Computed values

Within HSE06 on r²SCAN geometries, an In atom (bonded to 4 O; 3.44 Å from the defect) at an O vacancy holding two H (charge +2; as one H on metal and a hydroxyl; the missing O was bonded to 3 Ga; nearest metals Ga at 1.6 Å, Ga at 2.1 Å, Ga at 2.7 Å, Ga at 2.9 Å and In at 3.4 Å) in amorphous InGaZnO4 (cooled at 3 K/ps) (remark: such values missed their lab check, which had only other elements; a learned potential made the glass; includes a lasting rearrangement of the glass) is found to have a quadrupole coupling C_Q of ¹¹⁵In of -174 MHz.

An In atom (bonded to 5 O; 3.10 Å from the defect) at an O vacancy holding one H (charge -1; as H on metal; the missing O was bonded to 1 In and 2 Ga; nearest metals Ga at 1.9 Å, Ga at 2.1 Å, In at 2.2 Å, In at 3.5 Å and Ga at 3.7 Å) in amorphous In-Ga-O with In:Ga = 1:1 was studied in r²SCAN (remark: such values missed their lab check, which had only other elements; a learned potential made the glass; metals trap two of the electrons, and in HSE06 such forms are almost never as stable as charge +1), where its quadrupole coupling C_Q of ¹¹⁵In equals 317 MHz and its field-gradient asymmetry η equals 0.86.

An In atom (neighbours O at 2.10, 2.18, 2.18, 2.19, 2.27 and 2.42 Å; nearest metal In at 3.23 Å; 3.53 Å from the defect) at an O vacancy (charge +2; the missing O was bonded to 3 In and 1 Zn; nearest metals In at 2.1 Å, Zn at 2.5 Å, In at 2.6 Å, In at 2.6 Å and In at 3.5 Å) in amorphous In-Zn-O with In:Zn = 1:1 was studied in LAK on r²SCAN geometries (remark: such values missed their lab check, which had only other elements; a learned potential made the glass; includes a lasting rearrangement of the glass), where its quadrupole coupling C_Q of ¹¹⁵In equals 217 MHz and its field-gradient asymmetry η equals 0.26.

Within LAK on r²SCAN geometries, an In atom (bonded to 5 O; 3.97 Å from the defect) at an O vacancy holding two H (charge +2; as one H on metal and a hydroxyl; the missing O was bonded to 2 Ga and 1 Zn; nearest metals Ga at 1.8 Å, Ga at 1.9 Å, Zn at 2.1 Å, Ga at 2.5 Å and Ga at 3.7 Å) in amorphous 2:1:1 indium-gallium-zinc oxide (remark: such values missed their lab check, which had only other elements; a learned potential made the glass) is found to have a quadrupole coupling C_Q of ¹¹⁵In of 235 MHz.

Within LAK on r²SCAN geometries, an In atom (bonded to 6 O at 2.06 to 2.61 Å) in In2O3 (amorphous) (defect-free, quenched sample 4) (remark: such values missed their lab check, which had only other elements; a learned potential made the glass) is found to have a quadrupole coupling C_Q of ¹¹⁵In of 186 MHz.

An In atom (bonded to 5 O; to 6 O without the defect; 2.65 Å from the defect) at an O vacancy (charge +2; the missing O was bonded to 3 In and 1 Zn; nearest metals In at 2.4 Å, In at 2.6 Å, Zn at 2.6 Å, In at 2.7 Å and In at 3.3 Å) in amorphous 4:1:1 indium-gallium-zinc oxide was studied in LAK on r²SCAN geometries (remark: such values missed their lab check, which had only other elements; a learned potential made the glass), where its quadrupole coupling C_Q of ¹¹⁵In equals 222 MHz.

An In atom (bonded to 6 O; 2.83 Å from the defect) at interstitial H (charge +1; as a hydroxyl; nearest metals Zn at 2.3 Å, Zn at 2.6 Å, Zn at 2.6 Å, In at 2.7 Å and In at 2.8 Å) in amorphous In-Ga-Zn oxide (In:Ga:Zn = 1:1:2) was studied in HSE06 on r²SCAN geometries (remark: such values missed their lab check, which had only other elements; a learned potential made the glass), where its quadrupole coupling C_Q of ¹¹⁵In equals 250 MHz.

Within r²SCAN, an In atom (bonded to 5 O; 3.33 Å from the defect) at an O vacancy holding one H (charge +1; as H on metal; the missing O was bonded to 2 Ga and 1 Zn; nearest metals Ga at 1.8 Å, Zn at 2.1 Å, Ga at 2.3 Å, Zn at 2.9 Å and In at 3.2 Å) in amorphous 2:1:2 indium-gallium-zinc oxide (remark: such values missed their lab check, which had only other elements; a learned potential made the glass) is found to have a quadrupole coupling C_Q of ¹¹⁵In of -169 MHz and a field-gradient asymmetry η of 0.78.